GaCsSe2 in C2/c, carriers: holes; a model fitted to full electron-phonon transport (PBEsol, on bands fitted to HSE06's, with spin-orbit coupling); highest direction-averaged hole power factor (PF), modeled by a fit to full matrix elements: 3.1 μW/(cm K²)